First-principles data

With RPBE, we obtain for atomic chlorine on the bare Pt(111) surface (coverage of 0.94 nm⁻²) a shortest adsorbate–surface Cl–Pt distance of 2.52 Å.